First-principles data

ordered BeHg₀.₅Zn₀.₅Se₂ [Cm, monoclinic]; MACE-MPA-0 (machine-learned potential); E_form -0.54 eV atom⁻¹
PdNiGa [P4/nmm, tetragonal]; r2SCAN+rVV10; E_form -0.45 eV atom⁻¹
Ir₃Si₂Al [P4/mmm, tetragonal]; r2SCAN-L; E_form -0.47 eV atom⁻¹
ordered TiNiGe₀.₅Si₀.₅ [P4mm, tetragonal]; WC (remark: doubtful: it includes the strain energy of another functional's geometry); E_form -0.74 eV atom⁻¹
CuCd2InS4 [I-42m]; SevenNet-0 (machine-learned potential); E_form -0.56 eV atom⁻¹
TaPt₂S₂Se₄ [P3m1, trigonal]; vdW-DF3-opt1; E_form -0.57 eV atom⁻¹
Pd5Ag4 [I4/mmm]; MACE-MPA-0 (machine-learned potential); E_form -0.03 eV atom⁻¹
TiNbSb [I4mm, tetragonal]; r2SCAN+SOC; E_form -0.38 eV atom⁻¹
ordered BeZnTe₀.₅S₁.₅ [Cm, monoclinic]; DFT (r2SCAN); E_form -0.90 eV atom⁻¹
InAl₆P₆As [R3m, rhombohedral]; DFT-PBEsol; E_form -0.49 eV atom⁻¹
YPdZn₂Al [Imm2, orthorhombic]; hybrid DFT (HSE06); E_form -0.61 eV atom⁻¹
Zr₂RhAu [P4/mmm, tetragonal]; DFT (r2SCAN); E_form -0.60 eV atom⁻¹